Simulation summary

Compound; Case; Method; Remark; Co 2p3/2 relative binding energy (substrate line set to zero) [eV]
pristine cobalt (0001) substrate; "surface Co atom (bonded to H and 9 Co; level with the adsorbate-free surface's top heavy atom; one of 6 alike) beside reacted GeH4 (split into GeH (on Co) and 3 × H (on Co)), adsorbed at a surface density of 1.19 × 10¹⁴ per cm²"; PBEsol ΔSCF on r²SCAN+rVV10 geometries; "its lab check passed, but had no case like this; other products may be lower; about the mean of a spin-split line"; -0.15
clean Si-Co-Si trilayer-terminated CoSi2(111); "surface Co atom (bonded to 7 Si, and to O of the adsorbate; 0.5 Å below the adsorbate-free surface's top heavy atom) beside reacted CF3COOH (split into OH (on Co and Si) and C2F3O (on Co and Si)), adsorbed at a surface density of 0.91 × 10¹⁴ per cm²"; RPBE ΔSCF on r²SCAN+rVV10 geometries; "its lab check passed, but had no case like this; other products may be lower"; -0.34